DFT results

Compound & Symmetry & Functional & Lattice thermal conductivity along the most conductive direction at 300 K (BTE, r2SCAN) [W/m-K] \\
\hline
NaSmSe2 & R-3m & r²SCAN & 4.10 \\
zinc-blende GeSi & F-43m & r²SCAN & 135.14 \\